Formula & Space group & Method & Mean La Bader volume [Å³] & Mean Si Bader volume [Å³] \\
\hline
FeB-type LaSi & Pnma & r2SCAN meta-GGA & 25.5 & 26.4 \\